[r²SCAN+rVV10] a 5-atom Pt cluster on Ru(0001), with a quarter layer of O in hcp hollows (2×2), lowest flat-lying form (remark: the slab's magnetism may be an artefact): shortest Pt-Pt bond length in the cluster = 2.56 Å, shortest distance to a surface Ru atom = 2.54 Å, net Bader charge of the cluster = -0.96 e, μ_spin(cluster), Hirshfeld = 0.0 μB, adhesion energy from a single-point free-cluster reference at the supported geometry (positive if bound) = 14.31 eV
[r²SCAN ΔSCF] amorphous InGaZnO4, O atom (of a hydroxyl; neighbours Ga at 1.93 Å (which has 3 O), In at 2.62 Å (6 O); H at 0.992 Å; 0.99 Å from the defect) at interstitial H (charge -1; as a hydroxyl; nearest metals Ga at 2.2 Å, Zn at 2.3 Å, Ga at 2.7 Å, Ga at 2.7 Å and In at 3.0 Å) (remark: a learned potential made the glass; metals trap two of the electrons, and in HSE06 such forms are almost never as stable as charge +1; without the cell's charged background, about 0.2 eV higher per unit of positive charge): O 1s core-level binding energy shift relative to the O average in the defect-free film = 0.77 eV
[ωB97M-V//ωB97X-D3(BJ)] the gas-phase ion-pair formation e⁻ + InEtCl2 → InCl2⁻ + C2H5⁺ + e⁻ (remark: not checked against measurements): 0 K thermochemical limit for the reaction = 7.19 eV
[PBE0-D3(BJ)//ωB97X-D3(BJ)] gaseous TeH(SiH3), name: hydrido(silyl)tellurium (remark: not checked against measurements): IE_v = 8.66 eV, IE_ad = 8.48 eV, EA_adiab = 0.18 eV, anion vertical electron detachment energy (VEDE) = 1.41 eV
[r²SCAN + Boltzmann transport with a constant mean free path] SrAu3Ge (P4/nmm), r2SCAN structure (remark: this method missed its lab check): apparent Hall density at T = 295 K based on the magnitude of the average RH = 2.15 ×10²² cm⁻³, 295 K Hall mobility per nm of MFP = 2.04 cm²/Vs
[RPBE ΔSCF on r²SCAN+rVV10 geometries] clean RuAl(110), surface Al atom (bonded to 6 Ru and 4 Al, and to Ga of the adsorbate; 0.1 Å below the adsorbate-free surface's top heavy atom; one of 2 alike) beside reacted GaEt3 (split into C2H5Ga (on Al and Ru) and 2 × C2H5 (on Ru)), adsorption density 1.00 nm⁻² (remark: its lab check passed, but had no case like this; other products may be lower): Al 2p3/2 relative binding energy (substrate line set to zero) = 0.70 eV
[LAK + Boltzmann transport with a constant mean free path] BaPb (Cmcm), DFT-r2SCAN optimised structure, c0 < a0 < b0 (remark: the same calculation in r2SCAN missed its lab check; so anisotropic that a polycrystal's value can lie far from the mean): apparent Hall density at T = 295 K based on the magnitude of the average RH = 0.269 ×10²² cm⁻³, 295 K Hall mobility per nm of MFP = 3.72 cm²/Vs
[DFT-HSE06] diamond cubic Si (Fd-3m), interstitial Zr, in its lowest form at each charge (remark: the spin is unsure): V_rel (q = 0) = 13.0 Å3, rate of change of formation energy with (001) in-plane biaxial tensile strain at charge 0 = -100 meV/%, dE_f/dε for uniaxial stress ∥ [110] (ε > 0 in tension, q = 0, min. over orientations) = -49 meV/%, rate of change of the formation energy with uniaxial-stress tensile strain along [110], q = 0, highest value over orientations = -45 meV/%
[LAK on r²SCAN geometries] a-In–Ga–Zn–O with cation ratio In:Ga:Zn = 2:1:2, H atom (neighbours Ga at 1.65 Å (which has 3 O), Zn at 1.66 Å (3 O); nearest O at 2.72 and 2.83 Å) at an O vacancy holding one H (charge -1; as H on metal; the missing O was bonded to 1 In, 1 Ga and 1 Zn; nearest metals Ga at 1.8 Å, Zn at 2.0 Å, In at 2.5 Å, Zn at 3.0 Å and Zn at 3.3 Å) (remark: such values missed their lab check, which had only other elements; a learned potential made the glass; it may ionize in a larger cell; metals trap two of the electrons, and in HSE06 such forms are almost never as stable as charge +1; includes a lasting rearrangement of the glass): ²H quadrupole coupling constant C_Q = 0.094 MHz, electric-field-gradient (EFG) asymmetry η = 0.15
[LAK on r²SCAN geometries] amorphous In-Ga oxide (In:Ga = 1:2), O atom (bonded to 1 In and 2 Ga; 3.88 Å from the defect) at interstitial H (charge +1; as a hydroxyl; nearest metals Ga at 2.5 Å, Ga at 2.6 Å, In at 2.7 Å, Ga at 2.7 Å and In at 2.9 Å) (remark: such values missed their lab check; a learned potential made the glass; includes a lasting rearrangement of the glass): C_Q (e²qQ/h) of ¹⁷O = 5.94 MHz
[transition-state theory on rev-vdW-DF2//r²SCAN+rVV10] clean TiN(100), methoxo(methyl)bis(methylcyclopentadienyl)hafnium adsorbed, 1.16 nm² periodic slab model (remark: not checked against measurements): activation energy of non-dissociative desorption at 250 °C (Arrhenius) = 0.97 eV, lg(k_des/s⁻¹), molecular desorption, T = 150 °C = 8.9, lg(k_des/s⁻¹), molecular desorption, T = 250 °C = 11.1, lg(k_des/s⁻¹), molecular desorption, T = 350 °C = 12.6
[optB88-vdW//rev-vdW-DF2] IrH(PF3)3 adsorbed on Ir(111) precovered with 5.6 CO per nm², 1.61 nm² cell (remark: the same calculation in rev-vdW-DF2 missed its lab check on clean surfaces): ΔEf [Ir(s), HF(g), PH3(g), H2(g) reference] = -8.17 eV, change in E_ads with respect to the pristine surface (positive = less strongly bound) = 0.54 eV
[DFT-r2SCAN] beta-Si3N4, point defect V_{N}, on N bonded to 3 Si at 1.74 Å on average, magnetization 0 μB per cell at charge -1 and 1 μB per cell at charge -2, not the lowest-energy form at charge -2 (remark: this method missed its lab check): charge-state transition level (−1/−2) referenced to the VBM = 4.32 eV, charge-state transition level (−1/−2) under the CBM = 0.67 eV
[LAK] L12 Al3Sc (remark: not checked against measurements): spin-summed Fermi surface area = 23.2 Å⁻², average carrier speed at the Fermi level = 9.75 ×10⁵ m/s, Fermi-level DOS per atom = 0.283 states/(eV atom)
[DFT-HSE06] GaAs, point defect B_{As}, defect charge of -2: on-site IFC of B (isotropic) = 14.0 eV/Å²
[PBE0-D3(BJ)/SMD//B3LYP-D4 with no outer waters] the aqueous equilibrium [MoO2(C2O4)(H2O)2] + C2H2O4 ⇌ [MoO2(C2HO4)2(H2O)2], ligand, in any protonation state: oxalate (remark: not checked against measurements, and ωB97M-V/SMD's mean absolute error on binding constants is 8.1 log units): base-10 logarithm of the equilibrium constant at 25 °C = -4.5
[HSE06 + Boltzmann transport with a constant relaxation time] Al2NiSc (Cmcm), r2SCAN structure, axes a < c < b (remark: the same calculation in r2SCAN missed its lab check on Hall coefficients for a constant mean free path; a component's sign depends on the scattering that is assumed; so anisotropic that a polycrystal's value can lie far from the mean): ordinary low-field Hall coefficient RH for B ∥ a at 295 K (negative for electrons) = -0.193 ×10⁻¹⁰ m³/C, ordinary low-field Hall coefficient RH for B ∥ b at 295 K (negative for electrons) = 2.27 ×10⁻¹⁰ m³/C, low-field ordinary Hall coefficient RH at 295 K for B ∥ c = 2.36 ×10⁻¹⁰ m³/C, ordinary RH at 295 K (low-field limit, directional average, negative if electron-like) = 1.48 ×10⁻¹⁰ m³/C
[HSE06-D3(BJ)//r²SCAN+rVV10 with a ωB97M-V cluster correction] hydroxylated α-cristobalite SiO2(101) (4.9 OH/nm², single silanols), etch step (*O)3SnF + H2O(g) → (*O)2SnF(OH)···*OH (H2O adding across the Sn-O back bond; Sn in place of the reacting Si atom), lateral cell size: 1.63 nm² (remark: r2SCAN+rVV10 missed its lab check on barriers): Ea (from the adsorbed state) = 0.79 eV, ΔETS vs. isolated reactants = -0.14 eV, Ea,rev = 0.48 eV
[B2GP-PLYP-D3(BJ)//ωB97X-D3(BJ)] the gas-phase dissociative electron attachment e⁻ + GeH2(vinyl) → GeH(vinyl)⁻ + H (remark: not checked against measurements): 0 K thermochemical limit for the reaction = 1.33 eV
[PBEsol on HSE06 geometries] m-HfO2, F_{O}-H_{i}, charge +1, spin 1/2, on the O site with 3 Hf at a mean 2.08 Å, about C1 symmetry, nucleus: Hf with 7 O at 2.03 to 2.29 Å, 3.53 Å from the atom with the most spin (remark: this charge is never the stable one): Voronoi spin population of the atom = 0.018 electrons
[HSE06 on r²SCAN geometries] interstitially incorporated Ge in amorphous SiO2, most stable site in each amorphous cell, cell-averaged (remark: not checked against measurements; a learned potential made the glass): charge-state transition level (+2/+1) referenced to the VBM = 3.15 eV, charge-state transition level (+1/0) referenced to the VBM = 3.78 eV
[transition-state theory on HSE06-D3(BJ)//r²SCAN+rVV10] AlN (10-10) surface, otherwise clean, reaction H* + H* → H2(g) (recombinative desorption) at two top atoms that surface each other across a trough (Al-H and N-H), 1.23 nm² simulation cell (remark: r2SCAN+rVV10 missed its lab check on barriers; the products lie above the transition state): log10 of the rate constant in s⁻¹ at 1100 °C = 8.8, log10 of the rate constant in s⁻¹ at 1350 °C = 9.5, log10 of the rate constant in s⁻¹ at 1600 °C = 10.0
[scalar-relativistic r²SCAN] an isolated pair of neutral Zr and Mo atoms, lowest electronic state found, spin-unrestricted: Nα − Nβ at R = 0.3 Å = 0.00, Nα − Nβ at R = 0.35 Å = 2, Nα − Nβ at R = 0.6 Å = 0.00, Nα − Nβ at R = 0.7 Å = 0.00, Nα − Nβ at R = 0.8 Å = 0.00, Nα − Nβ at R = 0.9 Å = 0.00
[ωB97M-V//ωB97X-D3(BJ)] gas-phase dissociative electron attachment e⁻ + PCl2(SMe) → PCl2 + SMe⁻ (remark: not checked against measurements): 0 K thermochemical limit for the reaction = 0.88 eV